amorphous phase of In-Ga-Zn-O with 2:1:2 cation stoichiometry, Zn atom (bonded to 5 O; 3.73 Å from the defect) at an O vacancy holding one H (charge +1; as H on metal; the missing O was bonded to 1 Ga and 3 Zn; nearest metals Zn at 2.0 Å, Zn at 2.2 Å, Ga at 2.3 Å, Zn at 2.7 Å and Zn at 3.3 Å)
functional: HSE06 on r²SCAN geometries
remark: such values missed their lab check; a learned potential made the glass
⁶⁷Zn quadrupole coupling constant (C_Q): 7.2 MHz

amorphous phase of In-Ga-Zn-O with 5:1:6 cation stoichiometry, O atom (bonded to 1 In, 1 Ga and 1 Zn; 2.90 Å from the defect) at an O vacancy holding one H (charge -1; as H on metal; the missing O was bonded to 2 In and 1 Ga; nearest metals Ga at 1.6 Å, In at 1.7 Å, In at 2.4 Å, Zn at 3.3 Å and Zn at 3.7 Å)
functional: HSE06 on r²SCAN geometries
remark: such values missed their lab check; a learned potential made the glass; it may ionize in a larger cell; metals trap two of the electrons, and in HSE06 such forms are almost never as stable as charge +1
nuclear quadrupole coupling constant C_Q of ¹⁷O: 4.93 MHz

(101) face of α-cristobalite (SiO2) bearing 4.9 single silanols (≡Si–OH) per square nanometre, reaction O-SnMe3* + H2O → O-SnMe2(OH)* + CH4 (co-reactant's ligand exchange; following O-H* + SnMe4 → O-SnMe3* + CH4; the grafted Sn is bonded to one O of the surface), simulation box cross-sectional area: 1.63 nm2
functional: HSE06-D3(BJ)//r²SCAN+rVV10 with a CCSD(T) cluster correction
remark: r2SCAN+rVV10 missed its lab check on barriers
energy barrier relative to the adsorbed reactants: 1.81 eV
E(TS) − E(separated reactants): 1.10 eV
backward activation energy from the adsorbed product complex: 2.03 eV

alpha-Al2O3, (Ge_Al + Hf_Al) complex, charge -1, spin 1/2, about C3 symmetry, nucleus: Ge with 3 O at 2.01 Å, part of the defect and with the most spin
functional: r²SCAN on HSE06 geometries
remark: the isotropic part lacks core polarization
isotropic ⁷³Ge hyperfine constant: -167 MHz
⁷³Ge dipolar hyperfine constant T (A∥ = a_iso + 2T): -30.5 MHz